First-principles data

When Mn3Co4Sn [I4/mmm] is calculated with PET-OMat-S (machine-learned potential), the lowest optical phonon at the zone centre (negative if imaginary) is 146.1 cm⁻¹.
We ran DFT (PBEsol) on MoN [P63/mmc] (-1.2% biaxial strain in the (10-10) plane) and found that its lowest optical phonon at the zone centre (negative if imaginary) is 119.1 cm⁻¹.
We ran DFT (PBEsol) on NiPt2Zn [P4/mmm] and found that its lowest optical phonon at the zone centre (negative if imaginary) is 107.9 cm⁻¹.
When SnMoS4 [Cm] (+3% biaxial strain in the (100) plane) is calculated with rVV10, the lowest optical phonon at the zone centre (negative if imaginary) is 57.34 cm⁻¹.